Calculated properties

According to r2SCAN, cleavage fracture on a (0001) plane decorated with Rh_Ru substitutional defects in ruthenium (P6_3/mmc) (3.95 Rh atoms/nm² (1 per 4 primitive surface cells), charge-neutral supercell, cleaved between atomic layers 2.13 Å apart) has an energy per unit area to pull the two half-crystals rigidly apart by 2.2 Å of 5.179 J/m² and an ideal work of separation (rigid, fully separated) of 5.653 J/m².
According to r2SCAN+rVV10, a missing Se atom near the interface between an h-BN overlayer and monolayer WSe2 (1.6 Å from interface 1 in monolayer WSe2) (remark: one site in one model; one charge is only metastable; includes a wider rearrangement of the stack; the same calculation in HSE06 missed its lab check) has a (-1/-2) charge transition level above the VBM of monolayer WSe2 of 1.77 eV.
According to r2SCAN+rVV10//rev-vdW-DF2, Ni(dmap)2 adsorbed on Ni/Si-terminated NiSi(111) precovered with 5.2 Cl per nm² (1.54 nm² cell, dmap: 1-dimethylamino-2-propoxide) (remark: the same calculation in rev-vdW-DF2 missed its lab check on clean surfaces; the layer rearranges into a higher form than its reference, and a lower one may exist; an adsorbed state may be short-lived; the search may have missed a lower arrangement of the layer) has a change in adsorption energy relative to the clean surface (positive = weaker binding) of 2.15 eV.
According to r2SCAN-D4/SMD//B3LYP-D4, the aqueous reaction of water with the SiGe model cluster Si(GeH3)(OH)2-GeH3 that breaks the Si–Ge bond (associative reaction in pure water with 6 more waters included explicitly) (remark: this method missed its lab check; in ωB97M-V/SMD it lies below a neighboring minimum, so is no barrier from that side) has a free energy of the H-transfer transition state TS3 relative to the isolated reactants at 25 °C of 20.5 kJ/mol.
According to CCSD(T)//ωB97X-D3(BJ), the gas-phase dissociative electron attachment e⁻ + LaCl2(OtBu) → LaCl2⁻ + OtBu (remark: not checked against measurements) has a minimum energy thermochemically required for the reaction at 0 K of 3.77 eV.
According to rev-vdW-DF2, NH3* dissociation into NH2* + H* on the Mo(321) surface at an acac coverage of 1.8 nm⁻² (1.67 nm² cell, acac: acetylacetonate) (remark: this method missed its lab check on clean surfaces' barriers; the layer has a lower arrangement that the search missed) has a transition-state energy relative to the adsorbed reactant of 0.66 eV and a reverse activation barrier from the separately adsorbed products of 2.10 eV.
According to r2SCAN, an O vacancy near the interface of HfO2 on GaAs(110) (0.8 Å into the amorphous HfO2 from interface 1, the upper (110) face of GaAs against HfO2, at a site bonded to 1 Ga + 2 Hf, Fermi level at the VBM of GaAs, against O2 molecules) (remark: one site in one model; a lower structure may be missing; not checked against measurements) has a formation energy, charge state +2 of 6.12 eV.
According to HSE06 on r2SCAN geometries, an O atom (bonded to 2 In and 2 Zn; 3.22 Å from the defect) at an O vacancy with one H 3.5 Å away (charge -1; as H on metal; the missing O was bonded to 3 In and 1 Ga; the metals nearest to the vacant site are In at 1.6 Å, In at 1.8 Å, In at 2.2 Å, Zn at 3.5 Å and Ga at 3.6 Å) in amorphous InGaZnO4 (remark: such values missed their lab check; a learned potential made the glass; metals trap two of the electrons, and in HSE06 such forms are almost never as stable as charge +1) has a ¹⁷O NMR quadrupolar coupling parameter C_Q of -2.55 MHz.
At the r2SCAN+rVV10 level, a neutral Se atom on P's site in H-covered, 2×2-reconstructed InP(001) surface (one hydrogen bonded to each dimer, in-plane cell area 1.39 nm²) shows an avg. Se-host bond length (Se in atomic layer 3) of 2.69 Å, an average Se bond length to host neighbours, 5th atomic layer of 2.73 Å, a mean length of the Se atom's bonds to the host (in the seventh atomic layer) of 2.73 Å and a mean nearest-neighbour Se–host distance in the ninth atomic layer of 2.72 Å.
According to r2SCAN, a substitutional H on an O site in amorphous indium aluminum oxide (In/Al = 2/1) (remark: a learned potential made the glass; not checked against measurements) has a std. dev. of ΔEr per H over sites, vacancy filled from H2 gas, charge 0 when empty and +1 when filled, Fermi level at the conduction band minimum of 0.20 eV and a std. dev. of ΔEr per H over sites, vacancy filled from H2 gas, charge +2 when empty and +1 when filled, Fermi level at the conduction band minimum of 0.48 eV.
According to rev-vdW-DF2//r2SCAN+rVV10, the ligand transfer F* + Al(CH3)3 → CH3* + AlF(CH3)2, which hands CH3 to a top Al atom (originally bonded to 2 O and 2 F) on fluorine-passivated α-Al2O3(0001) with 10.2 fluorine atoms per nm² (surface area of 1.37 nm² per cell) (remark: r2SCAN+rVV10 missed its lab check on barriers; a higher saddle may lie on the way; a more strongly bound state lies off this path; the saddle may be that of another motion; the starting site has a lower form) has an effective barrier including desorption, defined as the largest rise from any state to a later state of 0.92 eV.
At the rev-vdW-DF2 level, the band of the torsion of OH bonded to B (mixed with the torsion of OH bonded to Si; the higher in wavenumber of 2 such; one mode per cell) at the reacting site before the step B-O-H* + Hf(NMe2)4 → B-O-Hf(NMe2)3* + HNMe2 (earlier: BCl3 binds at O-H and loses Cl as HCl, then H2O replaces the grafted group's Cl with OH, releasing HCl (twice)) on OH-terminated α-cristobalite SiO2(101) with 4.9 single Si-OH groups per nm² (in-plane cell area of 1.6 nm²) (remark: such values missed their lab check in r2SCAN+rVV10) shows a ν̃_harm of 544 1/cm.
At the r2SCAN+rVV10 level, the etch step *Zn + *OH + HF(g) + H2O(g) → *Zn-F + H2O(g) + H2O(g) (HF turning OH into H2O, with H2O as the proton's relay) on hydroxylated wurtzite ZnO(10-10), with 3.0 terminal OH, 3.0 bridging OH and 3.0 H2O per nm² (simulation cell of 1.34 nm²) (remark: charges from the smooth valence density) shows an AIM atomic charge of the reacting Zn at the TS geometry of 1.32 e and an AIM atomic charge of the reacting F at the TS geometry of -0.81 e.
At the HISS level, Sn incorporated on the Zn sublattice (Sn_{Zn}) in zinc selenide (total magnetic moment 1 μB for q = +1 and 0 μB for q = 0) (remark: from an extrapolated curve; such barriers missed their lab check, and real ones can be far lower) shows an electron capture barrier Eb (classical, CCD, initial charge state q = +1) of 0.22 eV.
At the level of a mean-field microkinetic model on r2SCAN+rVV10//rev-vdW-DF2 (worse than guessing on published processes), thermal (plasma-free) ALD of Pt on Pt(111), Pt(CH3)2(CO)2 + CH3OH chemistry (doses: 10 Pa for 2 s then 100 Pa for 10 s, with 5 s purges) (remark: this model missed its lab check; the model has no sink for the precursor's carbon, so any that stays limits growth; saturation is unsure, as dense layers rebuild the surface; no growth of Pt, with solid C favoured; that may be false, as this functional puts deposition too far uphill) shows a net number of Pt atoms deposited per unit area per cycle at 100 °C of 0.00 atoms/nm², a net number of Pt atoms deposited per unit area per cycle at 200 °C of 0.00 atoms/nm², a net number of Pt atoms deposited per unit area per cycle at 300 °C of 0.00 atoms/nm² and a net number of Pt atoms deposited per unit area per cycle at 400 °C of 0.00 atoms/nm².
According to r2SCAN, vacancy-assisted Zn migration in rhodium aluminide (Pm-3m) (substitutional on the Rh site, paired with V_Rh) has a zinc Bader net charge in the minimum-energy state of -0.43 e, a magnetic moment of the zinc atom in the minimum-energy configuration of 0 Bohr magnetons, a relaxation volume in the lowest-energy state of -1.8 Å³, a d_min(Zn-Al) in the lowest-energy configuration of 2.60 Å and a d_min(Zn-Rh) in the lowest-energy configuration of 2.91 Å.